DD-RSH-CAM predicts that silicon at the lanthanum position in rhombohedral LaAlO3 (R-3c) (remark: r2SCAN misplaces the host's 4f levels; the host's gap may be too wide; this method missed its lab check) has a transition level above valence band (+1/-1) of 4.38 eV and a transition level below conduction band (+1/-1) of 2.04 eV. r2SCAN on r2SCAN+rVV10 geometries predicts that a C atom (bonded to 2 C and F; one of 2 alike) of intact adsorbed hexafluorobutadiene on bare Ge(100), with buckled dimers (p(2×2)) (coverage 0.78 per nm²) has a Bader charge of C (ground state) of 0.51 e. rev-vdW-DF2 predicts that CH2CH2I adsorbed on Mo(110) precovered with 8.9 Cl per nm² (1.12 nm² cell) (remark: this method missed its lab check on clean surfaces; the layer rearranges into a higher form than its reference, and a lower one may exist) has a formation energy (against CH4(g), HI(g) and H2(g)) of 2.32 eV. r2SCAN predicts that cobalt incorporated on nickel sites at the Σ9 symmetric tilt GB (plane (221), rotation axis [1-10]) in CsCl-type NiAl (4.06 solute atoms per nm²) (remark: a lower structure may exist; the solute's site lies off the boundary plane; the functionals differ on the solute's moment) has a magnetic moment of the Co solute of 0.55 μB. rev-vdW-DF2 gives Rh(acac)(cod) adsorbed on Rh(111) precovered with 7.6 O per nm² (1.57 nm² cell, acac: acetylacetonate, cod: 1,5-cyclooctadiene) (remark: the layer rearranges into a higher form than its reference, and a lower one may exist; the layer has a lower arrangement that the search missed; the search may have missed a lower arrangement of the layer) a shortest bond from adsorbate Rh to surface Rh of 3.07 Å, a shortest bond from adsorbate C to surface Rh of 2.18 Å, a shortest bond from adsorbate O to surface Rh of 2.22 Å, a longest C-C bond length within the adsorbate of 1.54 Å, a longest C-O bond length within the adsorbate of 1.29 Å and a Rh-O bond length within the adsorbate of 2.23 Å. r2SCAN+rVV10 predicts that a short-circuited Au(110)/Hf0.5Zr0.5O2(001)/Au(110) capacitor with a polar Pca2_1 film (8 cation planes thick, ordered alloy, fcc Au strained to fit the film, abrupt single-domain model, polarization counted from cubic fluorite) (remark: the same calculation in HSE06 missed its lab check; the electrode is strained by up to 6.0%; an electrode reconstructed) has an electron barrier (interface that the polarization points away from) of 3.01 eV, an electron barrier (interface that the polarization points toward) of 3.10 eV, a hole barrier (interface that the polarization points away from) of 1.67 eV and a hole barrier (interface that the polarization points toward) of 1.58 eV. r2SCAN ΔSCF on r2SCAN+rVV10 geometries gives a Ga atom (in C2H6Ga; bonded to 2 C, and to Si of the surface) of the adsorbed product of the step Si-H* + GaMe3 → Si-GaMe2* + CH4 on H-terminated Si0.5Ge0.5(100)-(2×1) (one H per dimer atom) (coverage 0.82 per nm²) (remark: its lab check passed, but had no case like this; one random arrangement of the alloy; its calibration, in a metal, may not carry over; the product may have lower forms) a core-level Ga 2p3/2 binding energy (from the vacuum level of the adsorbate-free surface, calibrated to one measured line) of 1121.71 eV. r2SCAN predicts that a complex of nitrogen at the oxygen position and nitrogen at the oxygen position in monoclinic HfO2 (P2_1/c) (on the O site with 3 Hf neighbours at a mean 2.08 Å and the O site with 3 Hf neighbours at a mean 2.08 Å, net spin 0 μB at charge 0 and 1 μB at charge -1, in a metastable form at charge -1) (remark: it has rearranged away from the named sites; one charge is never the lowest (negative U); such values missed their lab check) has a relaxation energy (charge 0, from the geometry of charge -1) of 1.20 eV, a Huang Rhys factor (charge 0, from the geometry of charge -1) of 42, an effective phonon energy (charge 0, along the 0/-1 configuration coordinate) of 24 meV and an effective phonon energy (charge -1, along the 0/-1 configuration coordinate) of 22 meV. LAK predicts that F substituting for O in a stack of a-HfO2 and a-SiO2 between TiN(001) electrodes, with 1.7 extra O per nm² (7.5 Å from the electrode's outer plane at interface 1 (with the amorphous HfO2), in the amorphous HfO2, at a site bonded to 3 Hf, 8.6×10¹³ per cm²) (remark: one site in one model) has a charge state at the electrode's Fermi level of 1 e, a number of Bader electrons that the electrode gains from the defect of 0.44 and a Bader charge of the F atom of -0.82 e. r2SCAN on HSE06 geometries predicts that a complex of silicon at the arsenic position and gallium on the arsenic site in zinc blende GaAs (F-43m) (charge 0, spin 1/2, about C1 symmetry) (remark: sensitive to the k-mesh) has a net spin on all the As atoms of 0.45 electrons, a net spin on all the Ga atoms of 0.54 electrons and a net spin on all the Si atoms of 0.01 electrons. r2SCAN predicts that an O atom (bonded to 3 In; to 3 In and 1 Ga without the defect; 3.66 Å from the defect) at interstitial H (charge -1; as H on metal; nearest metals In at 2.0 Å, In at 2.0 Å, Ga at 3.0 Å, Ga at 3.2 Å and In at 3.5 Å) in amorphous In-Ga oxide (In:Ga = 2:1) (remark: not checked against measurements; a learned potential made the glass; usually not the lowest form at this charge; includes a lasting rearrangement of the glass; without the cell's charged background, about 0.2 eV higher per unit of positive charge; with the core hole its sign may differ) has an initial-state O 1s binding-energy shift (relative to its element's mean in the defect-free film) of -0.05 eV and an initial-state O 1s binding-energy shift (relative to the same atom without the defect) of -0.31 eV. rev-vdW-DF2 gives Al(N(CH3)2)2(Me-amd) adsorbed on Al/Cu-terminated η2-CuAl(001) (axes b < c < a) (Me-amd: N,N'-dimethylacetamidinate) a shortest bond from adsorbate Al to surface Cu of 2.32 Å, a shortest bond from adsorbate Al to surface Al of 2.72 Å, a shortest bond from adsorbate N to surface Al of 2.01 Å, a longest Al-N bond length within the adsorbate of 1.98 Å, a longest C-N bond length within the adsorbate of 1.48 Å and a C-C bond length within the adsorbate of 1.51 Å. optB88-vdW//rev-vdW-DF2 gives the reaction Sc(N(CH3)2)3(g) + SiH3CH3(g) → ScSi(s) + 3 CH3NCH2(g) + 5/2 H2(g) + CH4(g) (remark: this method missed its lab check, putting depositions too far uphill) an electronic reaction energy of 2.54 eV, a reaction free energy with each gas at 1 bar (200 °C) of -0.67 eV, a reaction free energy with each gas at 1 bar (300 °C) of -1.24 eV and a reaction free energy with each gas at 1 bar (400 °C) of -1.81 eV. HSE06 gives a complex of a substitutional sulfur impurity and a substitutional bismuth impurity in Si-I (charge 0, spin 1/2, about Cs symmetry, nucleus: Si with 4 Si at 2.35 to 2.37 Å, 3.73 Å from the atom with the most spin, mean of 2 alike) (remark: probably depends on the cell's size; the isotropic part lacks core polarization) an isotropic ²⁹Si hyperfine coupling a of -19.2 MHz and an axial ²⁹Si hyperfine coupling b (A∥ = a + 2b) of -0.94 MHz. r2SCAN gives an O atom (of a hydroxyl; neighbours Zn at 2.06 Å (which has 4 O), Zn at 2.14 Å (5 O), Ga at 2.15 Å (5 O); H at 0.970 Å; 0.97 Å from the defect) at interstitial H (charge +1; as a hydroxyl; nearest metals Zn at 2.5 Å, Zn at 2.5 Å, Ga at 2.7 Å, Zn at 2.9 Å and Zn at 3.3 Å) in amorphous Ga-Zn oxide (Ga:Zn = 1:5) (remark: not checked against measurements; a learned potential made the glass; without the cell's charged background, about 0.2 eV higher per unit of positive charge; with the core hole its sign may differ) an initial-state O 1s binding-energy shift (relative to its element's mean in the defect-free film) of 1.47 eV and an initial-state O 1s binding-energy shift (relative to the same atom without the defect) of 1.55 eV. PBEsol on HSE06 geometries gives a complex of tin at the zinc position and silver at the zinc position in wurtzite ZnO (P6_3mc) (charge +2, spin 1/2, about C1 symmetry, nucleus: Zn with 4 O at 1.96 to 1.98 Å, 3.47 Å from the atom with the most spin) a net spin on the atom (in its Voronoi cell) of 0.010 electrons. HSE06 gives a complex of nitrogen on the oxygen site and carbon at the nitrogen position in sinoite (Si2N2O) (charge -1, spin 1/2, about C1 symmetry, nucleus: Si with 4 N at 1.62 to 1.77 Å, 4.38 Å from the atom with the most spin) (remark: the isotropic part lacks core polarization) an isotropic ²⁹Si hyperfine coupling a of -25.2 MHz and an axial ²⁹Si hyperfine coupling b (A∥ = a + 2b) of -2.48 MHz. LAK on r2SCAN geometries gives an In atom (bonded to 5 O; 3.69 Å from the defect) at interstitial H (charge -1; as H on metal; nearest metals Ga at 1.7 Å, Zn at 2.2 Å, In at 2.2 Å, Zn at 2.8 Å and In at 3.1 Å) in amorphous indium gallium zinc oxide with an atomic ratio of In:Ga:Zn = 1:1:2 (remark: such values missed their lab check, which had only other elements; a learned potential made the glass; usually not the lowest form at this charge) a quadrupole coupling C_Q of ¹¹⁵In of 266 MHz. r2SCAN predicts that Hf_i in amorphous Ta4N (relaxed from the largest voids, mean over sites) (remark: not checked against measurements; a learned potential made the glass) has a solution energy (against bulk Hf) of 0.03 eV. RPBE + transition-state theory with a kT/h prefactor gives a normal Si-O bond in the near-interface region of the Si4O5N2/Si(001) stack (1.3 Å into the Si from interface 2, total charge 0, reaction: Si-O + H2 → Si-H + H-O) (remark: one path at one site in one model; not checked against measurements) a log10 of the zero-point-corrected forward rate per second (at 125 °C) of -0.2, a log10 of the zero-point-corrected forward rate per second (at 400 °C) of 5.4, a log10 of the zero-point-corrected reverse rate per second (at 125 °C) of 2.3 and a log10 of the zero-point-corrected reverse rate per second (at 400 °C) of 6.9. r2SCAN+rVV10 predicts that a gain peak (mostly the C-H stretch of CH bonded to two C and O) in the infrared difference spectrum (after less before, reacting groups only, field normal to the surface, 20 cm-1 line width) of the step O-HfCl3* + iPrOH → O-HfCl2(OiPr)* + HCl (earlier: HfCl4 binds at O-H and loses Cl as HCl) on α-cristobalite SiO2(101) surface with 4.9 single silanol groups per nm² (1.6 nm² cell) (remark: not checked against measurements; the product may have lower forms) has an infrared intensity gained (per cell, as that of one line of the same height) of 15 km/mol. r2SCAN gives an In atom (bonded to 5 O; 3.58 Å from the defect) at an O vacancy holding one H (charge +1; as H on metal; the missing O was bonded to 3 In; nearest metals In at 2.0 Å, In at 2.3 Å, In at 3.4 Å, In at 3.6 Å and In at 3.8 Å) in amorphous oxide of In and Zn in the atomic ratio 2:1 (remark: such values missed their lab check, which had only other elements; a learned potential made the glass) a quadrupole coupling C_Q of ¹¹⁵In of -164 MHz and a field-gradient asymmetry η of 0.44. RPBE//r2SCAN+rVV10 gives the etch step *Ga + *AsH2 + HBr(g) → *Ga-Br + AsH3(g) (HBr turning AsH2 into AsH3, with its Br going to Ga; once the site has reacted with 2 HBr) on bare In0.5Ga0.5As(110) (1.46 nm² cell) (remark: not checked against measurements; the alloy is an ordered stand-in) a reaction energy (from the separated reactants to the separated products) of -0.36 eV and a reaction energy (from the separated reactants to the adsorbed products, before desorption) of 0.32 eV. HSE06 on r2SCAN geometries predicts that an O atom (bonded to 3 In and 1 Ga; 2.52 Å from the defect) at an O vacancy holding one H (charge -1; as H on metal; the missing O was bonded to 3 In and 1 Ga; nearest metals Ga at 1.7 Å, In at 1.9 Å, In at 2.4 Å, In at 2.5 Å and In at 3.6 Å) in amorphous oxide of In and Ga in the atomic ratio 3:1 (remark: such values missed their lab check; a learned potential made the glass; it may ionize in a larger cell; metals trap two of the electrons, and in HSE06 such forms are almost never as stable as charge +1; the sign means little, as η is near 1) has a quadrupole coupling C_Q of ¹⁷O of 3.23 MHz.